DFT results

r2SCAN gives an O atom (bonded to 1 In, 1 Ga and 2 Zn; 3.12 Å from the defect) at interstitial H (charge -1; as a hydroxyl; nearest metals Zn at 2.4 Å, Zn at 2.4 Å, Zn at 2.4 Å, Zn at 2.9 Å and Zn at 3.0 Å) in amorphous InGaZnO4 (remark: not checked against measurements; a learned potential made the glass; metals trap two of the electrons, and in HSE06 such forms are almost never as stable as charge +1; includes a lasting rearrangement of the glass; without the cell's charged background, about 0.2 eV higher per unit of positive charge; with the core hole its sign may differ) an O 1s binding energy shift in the initial-state approximation, relative to the O mean in the pristine film of -0.08 eV and an initial-state ΔBE(O 1s) vs. the same atom without the defect of -0.54 eV.